First-principles data

PBEsol gives silicon grain-boundary diffusion along the CSL Σ5 (210)[001] symmetric tilt boundary in face-centred cubic rhodium (remark: the same calculation in r2SCAN missed its lab check) a migration energy of the Si–vacancy pair on Rh sites along [001] of 1.24 eV, a migration energy of the Si–vacancy pair on Rh sites along [1-20] of 1.85 eV, a migration energy of the Si interstitial or interstitialcy along [001] of 1.50 eV and a migration energy of the Si interstitial or interstitialcy along [1-20] of 2.42 eV.